Calculated properties

Compound	Symmetry	Case	Theory	Remark	Result
Ag3BiO3 (silver bismuth oxide)	I41, No. 80	fluorine incorporated on the oxygen sublattice (F_O), Wyckoff site 8b, x = 0.04, y = 0.28, z = 0.65	r2SCAN with HSE06 band edges	further charges may be stable	transition level ε(-/+) measured from the VBM 1.91 eV; transition level ε(-/+) measured down from the CBM 0.71 eV
monoclinic caesium hydrogen sulfate	-	(100) face, O-terminated, with O and Cs beneath	r2SCAN meta-GGA	-	Δz of surface O (positive away from the slab center) -0.06 Å
Sr3Te2S	I4/mmm	Te vacancy	r2SCAN+rVV10 with HSE06 band edges	further charges may be stable	transition level ε(+/2+) measured from the VBM 0.92 eV; transition level ε(+/2+) measured down from the CBM 1.58 eV; transition level ε(0/+) measured from the VBM 2.05 eV; transition level ε(0/+) measured down from the CBM 0.45 eV
IGZO (ZnInGaO4)	R3m, No. 160	gallium monovacancy (V_Ga)	r2SCAN with HSE06 band edges	further charges may be stable	transition level ε(3-/2-) measured from the VBM 2.10 eV; transition level ε(3-/2-) measured down from the CBM 0.91 eV